Task: estimate the DFT-r2SCAN result for MgMnSn (P4/nmm) ((110)-layered antiferromagnetic order).
Answer: electronic density of states near the Fermi level (within about 0.4 eV) 0.445 states/eV per atom and maximum site-projected spin moment 3.703 μ_B